We ran SCAN+rVV10 on NbTa2O6(101) surface (P42/mnm) (8.6 Å thin film) (remark: doubtful: it includes the strain energy of another functional's geometry) and found that its surface energy is 1.95 J/m².
When BaLi2As2 (I4/mmm) is calculated with PET-OMAD-S (machine-learned potential), the G_H is 30.80 GPa, the modulus of elasticity (Hill average) is 72.56 GPa, the elastic stiffness constant C11 is 85.95 GPa, the elastic stiffness constant C12 is 17.80 GPa, the elastic stiffness constant C13 is 20.09 GPa and the elastic stiffness constant C33 is 55.89 GPa.
When SnNb2Hf (P21/m) is calculated with HSE12, the theoretical electronic band gap is 0.00 eV.
When Sr4CaCdP2Bi2 (P4/mmm) is calculated with DFT (r2SCAN), the elastic stiffness constant C44 is 14.67 GPa, the max. Γ phonon freq. (computed cell) is 378.5 cm^-1, the Hill-averaged Poisson ratio is 0.240, the longitudinal sound speed in the polycrystalline material is 3.765 km/s, the isotropic aggregate V_S is 2.202 km/s and the Debye temperature derived from elastic moduli is 223.2 K.
We ran mBEEF on AgNa2Cl3(100) surface (Immm) (7.9 Å thin film) (remark: doubtful: it includes the strain energy of another functional's geometry) and found that its surface energy is 0.34 J/m².
We ran DFT (PBEsol) on CuCsSe (Cmcm) and found that its theoretical max. energy gap near E_F is 1.474 eV and its theoretical HOMO-LUMO gap is 1.474 eV.
We ran DFT-LDA on Al3GaPSb3 (Amm2) (remark: doubtful: it includes the strain energy of another functional's geometry) and found that its formation energy from the elements is -0.20 eV/atom.
We ran r2SCAN+SOC on ScLaC(010) surface (Pmmn) (4.6 Å thin film) and found that its E_vac − E_F is 2.35 eV.
We ran HISS on neutral O_{i} in SnAg14Ge (Amm2) (32-site supercell) and found that its near-Fermi-level density of states (DOS, window half-width ≈ 0.4 eV) is 0.241 states/eV per atom.
When W2NbS3Te3 (Cm) is calculated with TASK, the theoretical electronic band gap is 0.00 eV.
When VTaO5 (P4/nmm) is calculated with DFT-LDA, the theoretical max. energy gap near E_F is 1.760 eV and the theoretical HOMO-LUMO gap is 1.760 eV.
We ran r2SCAN+rVV10 on AuBa3(110) surface (Cmcm) (12.6 Å thin film) and found that its surface energy is 0.54 J/m².